Computed values

Q: What does PBEsol on rescaled r2SCAN geometries give for one F atom captured by the Pt monovacancy in Al$_2$Pt in No. 225 (F adjacent to 2 Al) (remark: not checked against measurements; a lower, broken-up form of the interstitial isn't counted)?
A: The interstitial F–vacancy binding energy without zero-point correction (positive = attractive) is 2.29 eV and the E$_b$(F–vacancy) for interstitial F (positive = bound, incl. r²SCAN ZPE) is 2.30 eV.

Task: estimate the r2SCAN meta-GGA result for one F atom captured by the Si monovacancy in Mo$_3$Si in No. 223 (F adjacent to 5 Mo) (remark: not checked against measurements).
Answer: interstitial F–vacancy binding energy without zero-point correction (positive = attractive) 3.17 eV and binding energy E$_b$ between the vacancy and the F interstitial (zero-point vibrations included, positive if binding is favourable) 3.20 eV

Q: What does PBEsol on rescaled r2SCAN geometries give for one F atom captured by the Ru monovacancy in RuSi in No. 221 (F coordinated by 3 Si and 1 Ru) (remark: not checked against measurements)?
A: The interstitial F–vacancy binding energy without zero-point correction (positive = attractive) is 3.09 eV and the E$_b$(F–vacancy) for interstitial F (positive = bound, incl. r²SCAN ZPE) is 3.12 eV.

Task: estimate the r2SCAN meta-GGA result for one F atom captured by the Sc monovacancy in ScAl$_3$ in No. 221 (F adjacent to 3 Al) (remark: not checked against measurements).
Answer: interstitial F–vacancy binding energy without zero-point correction (positive = attractive) 0.93 eV and binding energy E$_b$ between the vacancy and the F interstitial (zero-point vibrations included, positive if binding is favourable) 0.93 eV

Q: What does RPBE on rescaled r2SCAN geometries give for one F atom captured by the Al monovacancy in AlTi in No. 123 (F adjacent to 4 Ti) (remark: not checked against measurements; run without spin, though r2SCAN would give the crystal moments)?
A: The interstitial F–vacancy binding energy without zero-point correction (positive = attractive) is 1.95 eV and the E$_b$(F–vacancy) for interstitial F (positive = bound, incl. r²SCAN ZPE) is 1.95 eV.

Q: What does PBEsol on rescaled r2SCAN geometries give for F trapped at a vacancy in W in Pm-3n (the lowest of the inequivalent W sites, F next to 3 W) (remark: not checked against measurements)?
A: The interstitial F–vacancy binding energy without zero-point correction (positive = attractive) is 3.35 eV and the E$_b$(F–vacancy) for interstitial F (positive = bound, incl. r²SCAN ZPE) is 3.36 eV.

Task: estimate the r2SCAN on rescaled RPBE geometries result for F trapped at a vacancy in Co in Fm-3m (ferromagnetic, F next to 9 Co) (remark: not checked against measurements; this functional tends to overestimate metals' moments).
Answer: interstitial F–vacancy binding energy without zero-point correction (positive = attractive) 2.16 eV and ZPE-corrected binding energy E$_b$ between interstitial F and the vacancy (RPBE ZPE, positive when binding is favourable) 2.19 eV